* Ge self-diffusion in bulk diamond-cubic Ge, charge 0: DFT (PBEsol) (remark: not checked against measurements) activation enthalpy of diffusion, including any defect formation enthalpy 2.45 eV
* diffusive transport of hydrogen in the bulk of aluminum: RPBE (remark: the same calculation in r2SCAN missed its lab check) activation enthalpy of diffusion, including any defect formation enthalpy 0.18 eV
* Ti diffusing along the Σ11 (113)[1-10] STGB of fcc Rh: DFT (PBEsol) (remark: the same calculation in r2SCAN missed its lab check) activation energy for diffusion along [1-10] (including any defect formation energy) 2.56 eV, activation energy for diffusion along [33-2] (including any defect formation energy) 3.56 eV, activation energy in the easiest direction minus the bulk value -1.51 eV, activation enthalpy of s·δ·Dgb relative to volume diffusion, lowest-energy direction -1.57 eV
* C interface diffusion at the Cu(111) ∥ Ru(0001) CSL interface, matched at 13:12 surface cells, rotated by 16.1°, Ru strained by -2.7% and -2.7%: r2SCAN meta-GGA (remark: this method missed its lab check; an idealized interface; metastable, as the host can rebuild around the defect) activation energy for diffusion along [-101] (including any defect formation energy) 1.08 eV, activation energy for diffusion along [1-21] (including any defect formation energy) 1.08 eV, activation energy in the easiest direction minus the bulk value -0.08 eV, activation enthalpy of s·δ·Dgb relative to volume diffusion, lowest-energy direction -2.08 eV
* Co grain-boundary diffusion in the (10-13)[1-210] symmetric tilt GB of HCP Ru: DFT (PBEsol) (remark: the same calculation in r2SCAN missed its lab check) activation energy for diffusion along [1-210] (including any defect formation energy) 3.31 eV, activation energy for diffusion along [30-3-2] (including any defect formation energy) 5.02 eV, activation energy in the easiest direction minus the bulk value -1.88 eV, activation enthalpy of s·δ·Dgb relative to volume diffusion, lowest-energy direction -2.16 eV
* N diffusion along the Σ7 (321)[-111] symmetric tilt grain boundary in bcc Mo: r2SCAN meta-GGA (remark: this method missed its lab check) activation energy for diffusion along [-111] (including any defect formation energy) 0.44 eV, activation energy for diffusion along [1-45] (including any defect formation energy) 2.16 eV, activation energy in the easiest direction minus the bulk value -0.36 eV, activation enthalpy of s·δ·Dgb relative to volume diffusion, lowest-energy direction -2.09 eV
* S diffusion along the Σ5 (001) twist grain boundary in fcc Ir: RPBE (remark: the same calculation in r2SCAN missed its lab check) activation energy for diffusion along [310] (including any defect formation energy) 2.04 eV, activation energy for diffusion along [-130] (including any defect formation energy) 2.04 eV
* diffusive transport of nitrogen in the bulk of tungsten: DFT (PBEsol) (remark: the same calculation in r2SCAN missed its lab check) activation enthalpy of diffusion, including any defect formation enthalpy 0.76 eV
* Mn diffusing along the Σ11 (332)[1-10] STGB of fcc Cu: RPBE (remark: the same calculation in r2SCAN missed its lab check) activation energy for diffusion along [1-10] (including any defect formation energy) 1.07 eV, activation energy for diffusion along [11-3] (including any defect formation energy) 1.52 eV
* in-plane Cl diffusion at the Rh(111)/TiN(111) coincidence interface (N-terminated TiN), matched at 16:13 surface cells, rotated by 13.9°, TiN strained by -0.4% and -0.4%: r2SCAN meta-GGA (remark: this method missed its lab check; an idealized interface) activation energy for diffusion along [-101] (including any defect formation energy) 1.81 eV, activation energy for diffusion along [1-21] (including any defect formation energy) 1.81 eV, activation energy in the easiest direction minus the bulk value -0.92 eV, activation enthalpy of s·δ·Dgb relative to volume diffusion, lowest-energy direction -2.44 eV
* O diffusion along the coincidence interface of Cu(111) with N-terminated wurtzite AlN(000-1), matched at 13:9 surface cells, rotated by 13.9°, AlN strained by -2.2% and -2.2%: DFT (PBEsol) (remark: the same calculation in r2SCAN missed its lab check; an idealized interface; some host atoms leave their sites in the lowest form; the cell's two interfaces act on each other across the thin layer) activation energy for diffusion along [-101] (including any defect formation energy) 0.41 eV, activation energy for diffusion along [1-21] (including any defect formation energy) 0.41 eV, activation energy in the easiest direction minus the bulk value -0.16 eV, activation enthalpy of s·δ·Dgb relative to volume diffusion, lowest-energy direction -1.22 eV
* Ni diffusion along the coincidence interface of Cu(111) with β-Si3N4(0001), matched at 9:1 surface cells, rotated by 0°, Si3N4 strained by -0.3% and -0.3%: DFT (PBEsol) (remark: the same calculation in r2SCAN missed its lab check; an idealized interface) activation energy for diffusion along [-101] (including any defect formation energy) 2.25 eV, activation energy for diffusion along [1-21] (including any defect formation energy) 2.25 eV, activation energy in the easiest direction minus the bulk value -0.13 eV, activation enthalpy of s·δ·Dgb relative to volume diffusion, lowest-energy direction -0.43 eV